DFT results

[GW (G0W0 from r2SCAN)] InGa2P2As (I-4m2, tetragonal): computed band gap = 1.68 eV
[HSE06] Ta5Rh (P4/mmm), +2% biaxial strain in the (001) plane: lowest optical phonon at the zone centre (negative if imaginary) = 67.04 cm⁻¹
[LDA] TaNbPt2 (C2/m, monoclinic): density of states within about 0.2 eV of the Fermi level = 0.808 states/eV per atom
[HSE06] TaSiC2 (P6_3mc, hexagonal): density of states within about 0.2 eV of the Fermi level = 0.289 states/eV per atom
[r2SCAN] Sr2Sn3O8 (C2/m, monoclinic): mean electronic relative permittivity = 3.412, long-wavelength refractive index (mean over directions) = 1.847
[HSE06] ZrTiSe4 (C2/m): computed band gap = 0.44 eV
[PBEsol] CuNbGe (I4/mmm, tetragonal) (remark: without LO-TO splitting): top optical phonon = 278 cm⁻¹
[LDA] Hf2ScN (P6_3/mmc, hexagonal), -2.4% uniaxial deformation along [11-20]: computed band gap = 0.00 eV
[r2SCAN] CaPtN (P4_2/mmc, tetragonal), +4.5% (110) biaxial strain: computed band gap = 0.00 eV
[HSE06] RhCu2Al (F-43m, cubic) (remark: without LO-TO splitting): top optical phonon = 293 cm⁻¹
[r2SCAN+D3(BJ)] SbSeBr (P2_1/m, monoclinic) (remark: without LO-TO splitting): top optical phonon = 218 cm⁻¹
[HISS] Ag2HgGeTe4 (I-4, tetragonal): volume = 32.0 Å³ per atom